Within DFT-r2SCAN, Ca2CuN (Cmcm) is found to have an interband imaginary permittivity ε″ at 3 eV of 6.2 and an interband imaginary permittivity ε″ at 5 eV of 3.6.
Within DFT-r2SCAN, Zr5Pb3Sb (P63/mcm) is found to have an interband imaginary permittivity ε″ at 0.5 eV of 45, an interband imaginary permittivity ε″ at 0.75 eV of 39, an interband imaginary permittivity ε″ at 1 eV of 32, an interband imaginary permittivity ε″ at 1.25 eV of 26, an interband imaginary permittivity ε″ at 1.5 eV of 21 and an interband imaginary permittivity ε″ at 2 eV of 16.
Within DFT-r2SCAN, orthorhombic PtPdLa₂Si₄ (Amm2) is found to have an interband imaginary permittivity ε″ at 0.5 eV of 47, an interband imaginary permittivity ε″ at 0.75 eV of 34, an interband imaginary permittivity ε″ at 1 eV of 24, an interband imaginary permittivity ε″ at 1.25 eV of 18, an interband imaginary permittivity ε″ at 1.5 eV of 17 and an interband imaginary permittivity ε″ at 2 eV of 16.
Within DFT-r2SCAN, tetragonal Ni₁₀TmSi₂ (P4/nmm) is found to have an interband imaginary permittivity ε″ at 0.5 eV of 87, an interband imaginary permittivity ε″ at 0.75 eV of 66, an interband imaginary permittivity ε″ at 1 eV of 45, an interband imaginary permittivity ε″ at 1.25 eV of 34, an interband imaginary permittivity ε″ at 1.5 eV of 28 and an interband imaginary permittivity ε″ at 2 eV of 23.
Within DFT-r2SCAN, monoclinic Al₃Zr₂Si₂ (C2/m) is found to have an interband imaginary permittivity ε″ at 3 eV of 22 and an interband imaginary permittivity ε″ at 5 eV of 13.
Within DFT-r2SCAN, tetragonal Pt₄Pd₅Nb₂Hf (I4/mmm) is found to have an interband imaginary permittivity ε″ at 3 eV of 27 and an interband imaginary permittivity ε″ at 5 eV of 9.0.
Within DFT-r2SCAN, monoclinic Cu₄Sr₃Si₂ (C2/m) is found to have an interband imaginary permittivity ε″ at 3 eV of 6.8 and an interband imaginary permittivity ε″ at 5 eV of 5.8.
orthorhombic Pd₃BiO₆ (Cmmm) was studied in DFT-r2SCAN, where its interband imaginary permittivity ε″ at 3 eV equals 10 and its interband imaginary permittivity ε″ at 5 eV equals 6.4.
orthorhombic InAg₂ (Cmcm) was studied in DFT-r2SCAN, where its interband imaginary permittivity ε″ at 3 eV equals 9.8 and its interband imaginary permittivity ε″ at 5 eV equals 2.8.
Within DFT-r2SCAN, ZnGa4Al4 (I4/mmm) is found to have an interband imaginary permittivity ε″ at 0.5 eV of 300, an interband imaginary permittivity ε″ at 0.75 eV of 91, an interband imaginary permittivity ε″ at 1 eV of 48, an interband imaginary permittivity ε″ at 1.25 eV of 42, an interband imaginary permittivity ε″ at 1.5 eV of 36 and an interband imaginary permittivity ε″ at 2 eV of 21.
monoclinic Y₅CS₅ (C2/m) was studied in DFT-r2SCAN, where its interband imaginary permittivity ε″ at 3 eV equals 2.2 and its interband imaginary permittivity ε″ at 5 eV equals 6.1.
Within DFT-r2SCAN, tetragonal InNiLa₂ (P4/mmm) is found to have an interband imaginary permittivity ε″ at 0.5 eV of 35, an interband imaginary permittivity ε″ at 0.75 eV of 35, an interband imaginary permittivity ε″ at 1 eV of 36, an interband imaginary permittivity ε″ at 1.25 eV of 29, an interband imaginary permittivity ε″ at 1.5 eV of 23 and an interband imaginary permittivity ε″ at 2 eV of 24.
Within DFT-r2SCAN, tetragonal Ru₂CaSb₂ (I4/mmm) is found to have an interband imaginary permittivity ε″ at 3 eV of 6.6 and an interband imaginary permittivity ε″ at 5 eV of 7.4.
trigonal Pa₂O₂Se (P3̄m1) was studied in DFT-r2SCAN, where its interband imaginary permittivity ε″ at 3 eV equals 2.9 and its interband imaginary permittivity ε″ at 5 eV equals 6.3.
Within DFT-r2SCAN, La2Rh4CuGa3 (P-4m2) is found to have an interband imaginary permittivity ε″ at 3 eV of 15 and an interband imaginary permittivity ε″ at 5 eV of 5.4.
Within DFT-r2SCAN, hexagonal RuV₂N (P6₃/mmc) is found to have an interband imaginary permittivity ε″ at 3 eV of 22 and an interband imaginary permittivity ε″ at 5 eV of 9.4.
Within DFT-r2SCAN, orthorhombic Sn₂PtSr (Cmcm) is found to have an interband imaginary permittivity ε″ at 3 eV of 10 and an interband imaginary permittivity ε″ at 5 eV of 6.0.
Within DFT-r2SCAN, tetragonal Ag₂Pd₅Sb (I4/mmm) is found to have an interband imaginary permittivity ε″ at 0.5 eV of 48, an interband imaginary permittivity ε″ at 0.75 eV of 41, an interband imaginary permittivity ε″ at 1 eV of 44, an interband imaginary permittivity ε″ at 1.25 eV of 45, an interband imaginary permittivity ε″ at 1.5 eV of 31 and an interband imaginary permittivity ε″ at 2 eV of 19.
monoclinic Zr₂Te (C2/m) was studied in DFT-r2SCAN, where its interband imaginary permittivity ε″ at 0.5 eV equals 50, its interband imaginary permittivity ε″ at 0.75 eV equals 38, its interband imaginary permittivity ε″ at 1 eV equals 32, its interband imaginary permittivity ε″ at 1.25 eV equals 27, its interband imaginary permittivity ε″ at 1.5 eV equals 25 and its interband imaginary permittivity ε″ at 2 eV equals 23.
CuPdO2 (Pmmm) was studied in r²SCAN+U, where its interband imaginary permittivity ε″ at 0.5 eV equals 0.18, its interband imaginary permittivity ε″ at 0.75 eV equals 0.48, its interband imaginary permittivity ε″ at 1 eV equals 2.1, its interband imaginary permittivity ε″ at 1.25 eV equals 1.7, its interband imaginary permittivity ε″ at 1.5 eV equals 9.9 and its interband imaginary permittivity ε″ at 2 eV equals 9.6.
CaNi2P4 (Fddd) was studied in DFT-r2SCAN, where its interband imaginary permittivity ε″ at 0.5 eV equals 33, its interband imaginary permittivity ε″ at 0.75 eV equals 22, its interband imaginary permittivity ε″ at 1 eV equals 19, its interband imaginary permittivity ε″ at 1.25 eV equals 15, its interband imaginary permittivity ε″ at 1.5 eV equals 13 and its interband imaginary permittivity ε″ at 2 eV equals 12.
Within DFT-r2SCAN, orthorhombic Ru₅Sc₆As (Immm) is found to have an interband imaginary permittivity ε″ at 3 eV of 16 and an interband imaginary permittivity ε″ at 5 eV of 13.
hexagonal RhMg₂Ge (P6₃/mmc) was studied in DFT-r2SCAN, where its interband imaginary permittivity ε″ at 3 eV equals 8.8 and its interband imaginary permittivity ε″ at 5 eV equals 7.5.
Within DFT-r2SCAN, tetragonal Pt₇ScBa₂As₃ (I4̄m2) is found to have an interband imaginary permittivity ε″ at 3 eV of 12 and an interband imaginary permittivity ε″ at 5 eV of 6.9.